Calculated properties

HSE06 hybrid DFT predicts that Hf on Al's site in Al8SbAs7 in F-43m (an ordered alloy, on the 16e site with 4 As neighbours at a mean 2.48 Å) has a Hf–As nearest-neighbour bond length for charge +1 of 2.59 angstrom, a Hf off-site displacement, q = +1 of 0.05 angstrom, a Hf–As nearest-neighbour bond length for charge 0 of 2.61 angstrom and a Hf off-site displacement, q = 0 of 0.05 angstrom.